Q: What does r2SCAN on r2SCAN+rVV10 geometries give for an unsupported 8-cation-layer ZrO₂ (100) slab cleaved from the tetragonal P42/nmc phase (indexed on a 3.6 × 3.6 × 5.2 Å cell, at -1.5% biaxial strain, bare) (remark: not checked against measurements)?
A: The energy of the bulk counterpart under the same strain above the strain-free bulk P21/c phase is 100.9 meV per cation.

Q: What does r2SCAN+rVV10 give for Co_4 cluster adsorbed on Cu(100) (lowest heaped or upright form)?
A: The shortest Co-Co internuclear distance in the cluster is 2.28 angstrom, the shortest interatomic distance to Cu in the surface is 2.37 angstrom, the cluster charge by Bader (QTAIM) partitioning is 0.37 e, the Hirshfeld net spin population N↑ − N↓ of the cluster is 8.2 μB and the E_adh, frozen free-cluster reference (positive = bound) is 7.59 eV.

Q: What does RPBE on r2SCAN+rVV10 geometries give for a ferroelectric o-phase (Pca21) Hf₀.₅Zr₀.₅O₂ (111) layer between two grounded Ru (0001) contacts (6 cation planes thick, ordered alloy, hcp Ru strained to fit the film, abrupt single-domain model, polarization counted from cubic fluorite, with 1/2 N added for each outermost cation at its top interface) (remark: not checked against measurements; such voltages were far off in lab checks, mostly with the wrong sign)?
A: The built-in voltage Vbi (top minus bottom electron barrier, D = 0) is 0.16 V.

Q: What does DFT-HSE06 give for tetragonal P42/nmc ZrO₂ co-doped with Al on 6.25% of cation sites and F on 3.12% of anion sites (stress-free, one quasi-random Zr30Al2O62F2 cell) (remark: not checked against measurements)?
A: The theoretical Eg (counting any defect levels) is 5.80 eV.

Q: What does r2SCAN+rVV10 give for one triplet O2 molecule in porous organosilicate glass (SiCOH) with a CH3:Si ratio of 2:3 (Si₂₇C₁₈O₄₅H₅₄ model) (at one cell's bottleneck, centred 3 Å from the nearest atom of the undisturbed glass, closest contact O to H 2.84 Å) (remark: not checked against measurements; the glass is a bond-switching model; the search can miss sites where the gas takes an electron or reacts; a lower path may be missing; the top is approximate, as no saddle converged)?
A: The Ea for permeation (highest transition state on the easiest route through the glass vs. the free gas) is -0.12 eV, the Ea for diffusion (highest transition state on the easiest route through the glass vs. the most stable site) is 0.08 eV and the zero-point vibrational energy correction to the permeation barrier height is 0.01 eV.

Q: What does ωB97M-V//ωB97X-D3(BJ) give for RuH₂(CO)₄⁺(g) dissociating from its rearranged geometry to RuH(CO)₄(g) and H⁺(g) (remark: not checked against measurements)?
A: The dissociation energy at 0 K is 8.57 eV.

Task: estimate the harmonic transition-state theory on optB88-vdW//rev-vdW-DF2 result for CH₃CCH* dissociation to CH₃C* + CH* on Mo₃Si(110)-Si (remark: the same calculation in rev-vdW-DF2 missed its lab check on barriers).
Answer: log10 of the rate constant of the forward reaction in s⁻¹ at 200 °C 2.2, log10 of the rate constant of the forward reaction in s⁻¹ at 300 °C 4.2, log10 of the rate constant of the forward reaction in s⁻¹ at 400 °C 5.6, base-10 logarithm of the per-site reverse rate constant in s⁻¹ at 300 °C and unit coverages 7.4 and log10 of the reaction probability per gas-surface collision at 300 °C 0.0

Task: estimate the DFT-r2SCAN result for N vacancy close to the Si(001)/Si₃N₄ interface (0.1 Å into the Si from interface 1, at a site bonded to 3 Si, Fermi level at the VBM of Si, against N2 molecules) (remark: one site in one model; not checked against measurements).
Answer: ΔEf, charge state +1 3.57 eV, ΔEf, charge state 0 3.67 eV and ΔEf, charge state -1 4.22 eV

Q: What does r2SCAN+rVV10 give for Se_S point defect in 1L Janus WSSe (2H), free-standing (remark: not checked against measurements)?
A: The neutral formation energy referenced to solid Se and α-S is 0.40 eV.

Task: estimate the rev-vdW-DF2 result for Zr on Mo's site beside a vacancy of Se in free-standing monolayer 2H-MoSe2.
Answer: thermodynamically stable charge state with the Fermi level at mid-gap -1 e

Task: estimate the LDA on r2SCAN geometries result for the (112) APB in ZnSe (No. 216) (after sliding sideways from the ideal structure, mean of two inequivalent boundaries) (remark: not checked against measurements; the two boundaries charge each other, so it depends on their spacing).
Answer: fault energy per unit area 1883 mJ/m²

Task: estimate the HISS result for O interstitial in amorphous Ga-Zn-O (Ga:Zn = 2:1) (at a site where it rests at charge 0 as a peroxide ion, with O bonded to Ga at 2.04 Å, Ga at 2.21 Å, and O bonded to Zn at 1.94 Å, Ga at 2.03 Å, Fermi level at the conduction band minimum, against ½O2) (remark: a learned potential made the glass; not checked against measurements, and a related check on crystals missed; a single hole may be bound too weakly; one site in one model).
Answer: ΔEf (charge -1) -0.58 eV

Task: estimate the rev-vdW-DF2//r2SCAN+rVV10 result for the reaction [C4H9S]* + MoCl5 → Cl* + [C4H9S]MoCl4 at a full inhibitor layer of butanethiol (bound by BuSH + OH* → C4H9S* + H2O; 5.6 per nm²) on native copper oxide modeled as Cu₂O(100) with 5.6 bridging OH nm⁻² (1.43 nm² cell) (remark: not checked against measurements; a surface atom is drawn up, over an unknown barrier; other bonds change too).
Answer: adsorbed-product state energy with respect to the isolated reactants 1.33 eV and ΔE, separated reactants → separated products 0.25 eV

Q: What does PBE0-D3(BJ)//ωB97X-D3(BJ) give for electron-impact cracking of CF₂Cl gas to CF₂⁺ + Cl + 2e⁻ (remark: not checked against measurements)?
A: The thermodynamic threshold energy at 0 K is 13.52 eV.

Task: estimate the r2SCAN ΔSCF on r2SCAN+rVV10 geometries result for a Si atom (bonded to 3 H and N, and to O of the surface) of intact adsorbed trisilylamine on a-InGaZnO₄ (6.9 OH/nm²) (coverage 0.86 per nm²) (remark: not checked against measurements; one small patch, and a learned potential made the glass; the surface is metastable, as it has a lower form; at best metastable, as a reacted form is lower).
Answer: Si 2p3/2 core-level shift (CLS) referenced to Si coordinated by 3 H and N in gas-phase SiH₃(NSi₂H₆) -1.38 eV, initial-state part of the Si 2p3/2 shift (relative to Si bonded to 3 H and N in gaseous SiH3(NSi2H6)) -0.15 eV and final-state (screening) part of the Si 2p3/2 shift (relative to Si bonded to 3 H and N in gaseous SiH3(NSi2H6)) -1.23 eV

Q: What does rev-vdW-DF2 give for TiF₄ on unpassivated, bare Ir(111) (coverage 0.98 per nm², intact)?
A: The shortest interfacial Ti-Ir bond, adsorbate Ti to substrate Ir is 2.51 angstrom.

Task: estimate the r2SCAN+rVV10 result for a free-standing (100) film of 6 cation layers cut from antipolar orthorhombic (Pbca) Hf0.5Zr0.5O2 (indexed on a 10.0 × 5.2 × 5.1 Å cell, Hf and Zr in alternate planes, 1×2 cell, bare) (remark: not checked against measurements).
Answer: bond length averaged over cation layer 1 as counted from each of the two surfaces 2.080 angstrom, bond length averaged over cation layer 2 as counted from each of the two surfaces 2.137 angstrom and bond length averaged over cation layer 3 as counted from each of the two surfaces 2.143 angstrom

Q: What does ωB97M-V/SMD//B3LYP-D4 give for the first intermediate in the aqueous cleavage of the Ti-O bond of Ti(OH)3-OTi(OH)3 (a cluster model of TiO2) by two HF (3 further explicit waters, etchant at 1 mol/L, its parts already together, a path on which the metal first binds the new group; at this point: with the bond whole and a new group other than water on the metal)?
A: The Ti(central)–O(leaving) Wiberg index is 0.87, the IAO-derived charge of the titanium center is 1.51 e, the IAO partial charge of the leaving oxygen atom is -0.74 e and the bond order (Wiberg) of the new Ti–F linkage is 0.17.

Q: What does PBEsol + transition-state theory with r2SCAN vibrations give for a vacant Si site on the Rh/Si-terminated (010) facet of RhSi (structure type MnP) (ideal cut) (remark: the same calculation in r2SCAN missed its lab check on pure metals' adatoms; a lower path may exist)?
A: The log10 of the [100]-direction defect diffusion coefficient in cm²/s at 300 °C is -13.8, the log10(δD_s / cm³ s⁻¹) at 100 °C along [100], stoichiometric crystal is -39.4, the log10(δD_s / cm³ s⁻¹) at 300 °C along [100], stoichiometric crystal is -28.7 and the log10(δD_s / cm³ s⁻¹) at 400 °C along [100], stoichiometric crystal is -25.7.

Q: What does harmonic transition-state theory on rev-vdW-DF2 give for the reaction Ta(N(CH3)2)5* → Ta(CH3NCH2)(N(CH3)2)4* + H* on Si-terminated TaSi2(10-12) (remark: this method missed its lab check on barriers; the barrier may be too low, as DFT didn't follow the whole path)?
A: The log10 of the rate constant of the forward reaction in s⁻¹ at 200 °C is 10.2, the log10 of the rate constant of the forward reaction in s⁻¹ at 300 °C is 10.9, the log10 of the rate constant of the forward reaction in s⁻¹ at 400 °C is 11.3, the base-10 logarithm of the per-site reverse rate constant in s⁻¹ at 300 °C and unit coverages is 10.0 and the log10 of the reaction probability per gas-surface collision at 300 °C is -0.1.

Task: estimate the DFT-HSE06 result for Ce on the Mg site (CeMg) in MgO (charge +2).
Answer: d_Ce–O (6 nearest O) 2.17 angstrom and force constant k of the Ce–O stretch (6 nearest O atoms) 8.7 eV/Å²

Q: What does PBEsol on r2SCAN+rVV10 geometries give for a free-standing (111) film of 5 cation layers cut from polar orthorhombic (Pca21) HfO2 (polar axis c, with 3 NH3 taken up on each face per 45 Å² cell) (remark: not checked against measurements; sensitive to the arrangement of H)?
A: The vacuum level step across the film (positive-polarization side minus negative-polarization side) is -1.43 eV.

Task: estimate the r2SCAN+rVV10 on rescaled rev-vdW-DF2 geometries result for S in place of one Al atom in the top plane of the Al-terminated Al3Ti(110) surface (remark: the same calculation in rev-vdW-DF2 missed its lab check on pure metals; reference state: not fully relaxed).
Answer: E_seg (vs. equivalent site 5.4 Å deep, negative when this site is preferred) -1.40 eV

Task: estimate the rev-vdW-DF2//r2SCAN+rVV10 result for the reaction RuO3(OH)* + H2 → RuHO3* + H2O on TiN(111), with a full layer of O in the places of the next N, and H on one O in three, carrying the product of O-H* + RuO4 → O* and (RuO4·H)* (0.93 nm² cell) (remark: not checked against measurements; the reference surface relaxed to a lower form).
Answer: adsorbed-product state energy with respect to the isolated reactants -1.09 eV, ΔE, separated reactants → separated products 0.11 eV and desorption energy of the gaseous by-product 1.20 eV